Compound & Symmetry & System & Method & Electron effective mass [electron masses] \\
\hline
Sn2Pb2SSe3 & P3m1 & at 1.5 GPa & LDA & 0.21 \\
La$_2$Se$_2$HF & P$\bar{6}$m2, no. 187 & - & BLYP & 0.71 \\